Computed values

Calculations on the Frank partial of vacancy type in AlSb (F-43m) (Burgers vector 1/3⟨111⟩, line along ⟨110⟩, fault plane (111), lowest core structure found, dipole array with cores 18 Å apart) with r2SCAN (remark: not checked against measurements) yield a smallest Al-Sb bond distance at the Sb core of the dislocation of 2.60 angstrom, a maximum Al–Sb bond length at the Sb core of 2.87 angstrom, a shortest Sb–Sb bond in the Sb dislocation core of 2.92 angstrom and a maximum Sb–Sb bond length at the Sb core of 3.32 angstrom.